{"formula": "ordered Si0.5Ge0.5", "sg": "R-3m", "xc": "HSE06@PBE", "calculated energy band gap [eV]": 1.0, "lab value": "Si0.5Ge0.5 (alloy, amorphous): optical gap 1.45 eV (film, hydrogenated a-Si,Ge:H, about 50 at.% Ge, glow discharge, Tauc plot)"}
{"formula": "Nb6BiSb", "sg": "Pm-3", "case": "-1.5% biaxial strain in the (001) plane, other dimensions held", "xc": "PBEsol", "remark": "doubtful", "electronic DOS in a window of about ±0.2 eV centered on the Fermi energy [states/eV per atom]": 0.434, "E(ε) − E(0) [meV per atom]": 12.05}